the gas-phase reaction Zr(NEtMe)(OMe)3 → Zr(NEtMe)(OMe)2 + OMe was studied in a collision-limit estimate on r²SCAN-D4//PBE0-D3(BJ) (remark: not checked against measurements), where its upper limit of log10 k∞ (k∞ in s⁻¹) at 200 °C equals -29.4, its upper limit of log10 k∞ (k∞ in s⁻¹) at 300 °C equals -20.9 and its upper limit of log10 k∞ (k∞ in s⁻¹) at 400 °C equals -14.8.

Within a collision-limit estimate on r²SCAN-D4//PBE0-D3(BJ), the gas-phase reaction MgCpF → MgCp + F (remark: not checked against measurements) is found to have an upper limit of log10 k∞ (k∞ in s⁻¹) at 200 °C of -47.1, an upper limit of log10 k∞ (k∞ in s⁻¹) at 300 °C of -36.0 and an upper limit of log10 k∞ (k∞ in s⁻¹) at 400 °C of -28.1.

Within a collision-limit estimate on ωB97M-V//PBE0-D3(BJ), the gas-phase reaction HfCl3(NHMe) → HfCl3 + NHMe (remark: not checked against measurements) is found to have an upper limit of log10 k∞ (k∞ in s⁻¹) at 200 °C of -27.7, an upper limit of log10 k∞ (k∞ in s⁻¹) at 300 °C of -19.6 and an upper limit of log10 k∞ (k∞ in s⁻¹) at 400 °C of -14.0.

the gas-phase reaction TaCl5(thf) → TaCl5 + THF (thf: tetrahydrofuran) was studied in a collision-limit estimate on CCSD(T)//PBE0-D3(BJ) (remark: not checked against measurements), where its upper limit of log10 k∞ (k∞ in s⁻¹) at 200 °C equals 6.8, its upper limit of log10 k∞ (k∞ in s⁻¹) at 300 °C equals 8.9 and its upper limit of log10 k∞ (k∞ in s⁻¹) at 400 °C equals 10.3.

Within a collision-limit estimate on ωB97M(2)//PBE0-D3(BJ), the gas-phase reaction NbBr5 → NbBr4 + Br (remark: not checked against measurements) is found to have an upper limit of log10 k∞ (k∞ in s⁻¹) at 200 °C of -6.3, an upper limit of log10 k∞ (k∞ in s⁻¹) at 300 °C of -2.3 and an upper limit of log10 k∞ (k∞ in s⁻¹) at 400 °C of 0.5.

Within a collision-limit estimate on ωB97M(2)//PBE0-D3(BJ), the gas-phase reaction In(allyl)Me2 → InMe2 + allyl (remark: not checked against measurements) is found to have an upper limit of log10 k∞ (k∞ in s⁻¹) at 200 °C of -4.8, an upper limit of log10 k∞ (k∞ in s⁻¹) at 300 °C of -0.7 and an upper limit of log10 k∞ (k∞ in s⁻¹) at 400 °C of 2.2.

Within a collision-limit estimate on r²SCAN-D4//PBE0-D3(BJ), the gas-phase reaction CoCp(C2Me2)(CO) → CoCp(CO) + butyne (C2Me2: 2-butyne, butyne: 2-butyne) (remark: not checked against measurements) is found to have an upper limit of log10 k∞ (k∞ in s⁻¹) at 200 °C of 5.6, an upper limit of log10 k∞ (k∞ in s⁻¹) at 300 °C of 8.1 and an upper limit of log10 k∞ (k∞ in s⁻¹) at 400 °C of 9.7.

Within a collision-limit estimate on r²SCAN-D4//PBE0-D3(BJ), the gas-phase reaction SeMe(NH2) → SeMe + NH2 (remark: not checked against measurements) is found to have an upper limit of log10 k∞ (k∞ in s⁻¹) at 200 °C of -7.1, an upper limit of log10 k∞ (k∞ in s⁻¹) at 300 °C of -2.8 and an upper limit of log10 k∞ (k∞ in s⁻¹) at 400 °C of 0.2.

the gas-phase reaction [La(OEt)3]2 → 2 La(OEt)3 was studied in a collision-limit estimate on ωB97M-V//PBE0-D3(BJ) (remark: not checked against measurements), where its upper limit of log10 k∞ (k∞ in s⁻¹) at 200 °C equals -2.6, its upper limit of log10 k∞ (k∞ in s⁻¹) at 300 °C equals 1.8 and its upper limit of log10 k∞ (k∞ in s⁻¹) at 400 °C equals 4.8.

Within a collision-limit estimate on ωB97M-V//PBE0-D3(BJ), the gas-phase reaction SeH(nPr) → SeH + nPr (remark: not checked against measurements) is found to have an upper limit of log10 k∞ (k∞ in s⁻¹) at 200 °C of -10.4, an upper limit of log10 k∞ (k∞ in s⁻¹) at 300 °C of -5.5 and an upper limit of log10 k∞ (k∞ in s⁻¹) at 400 °C of -2.0.

Within a collision-limit estimate on CCSD(T)//PBE0-D3(BJ), the gas-phase reaction ZnHF → ZnF + H (remark: not checked against measurements) is found to have an upper limit of log10 k∞ (k∞ in s⁻¹) at 200 °C of -21.8, an upper limit of log10 k∞ (k∞ in s⁻¹) at 300 °C of -15.1 and an upper limit of log10 k∞ (k∞ in s⁻¹) at 400 °C of -10.4.

Within a collision-limit estimate on r²SCAN-D4//PBE0-D3(BJ), the gas-phase reaction VCl3(OSiMe3) → VCl3 + OSiMe3 (remark: not checked against measurements) is found to have an upper limit of log10 k∞ (k∞ in s⁻¹) at 200 °C of -25.5, an upper limit of log10 k∞ (k∞ in s⁻¹) at 300 °C of -17.7 and an upper limit of log10 k∞ (k∞ in s⁻¹) at 400 °C of -12.2.